Simulation summary

crystal & space group & case & measured & method & remark & formation energy from the elements [eV/atom] \\
\hline
Ni2CuSn & F-43m, no. 216 & - & - & revPBE & - & -0.04 \\
2H-silicon carbide & - & wurtzite starting geometry & SiC (cubic, beta, F-43m): formation enthalpy = -65.3 kJ/mol (298.15 K) & PW91 & doubtful: it includes the strain energy of another functional's geometry & -0.28 \\